Simulation summary

| Crystal | Case | Theory | Remark | Force pulling the departing fragment back at t = 11.1 fs [eV/Å] | Force pulling the departing fragment back at t = 21.53 fs [eV/Å] | Force pulling the departing fragment back at t = 32.93 fs [eV/Å] | Force pulling the departing fragment back at t = 44.68 fs [eV/Å] | Force pulling the departing fragment back at t = 59.83 fs [eV/Å] | Force pulling the departing fragment back at t = 74.12 fs [eV/Å] |
|---|---|---|---|---|---|---|---|---|---|
| bare monoclinic HfO2(-111) | recoil ejection of Hf from the surface, kick 25° from the outward normal at a random open azimuth to the Hf atom, which has 6 Hf-O bonds to the surface and lies 0.91 Å below the highest atom, 1.31 nm² cell at 0 K, one trajectory after a recoil of 28.91 eV, the departing fragment being the kicked atoms with any ligands that hung on them, less any that have broken away | r2SCAN molecular dynamics | may be off, as the trajectory didn't conserve energy well | 5.37 | 6.08 | 5.88 | 3.66 | 7.21 | 9.27 |